Calculated properties

| Formula | Symmetry | Theory | Largest lasting moment of a d shell in the paramagnet [μB] | Largest instantaneous moment of a d shell [μB] |
|---|---|---|---|---|
| FeCo4Pd3Pt2 | Pmmm | PBEsol+DMFT | 2.798 | 2.948 |